Computed values

With rev-vdW-DF2, we obtain for the reaction Mo((CH3)3CN)Cl* → Mo((CH3)3CN)* + Cl* on Mo(110) a Mo-Cl distance in the transition state (breaking bond) of 3.44 Å, a magnitude of the transition state's imaginary frequency (rigid slab) of 55 cm-1, a net Bader charge on the adsorbate in the transition state of -1.28 e and a zero-point correction to the forward barrier of -0.02 eV.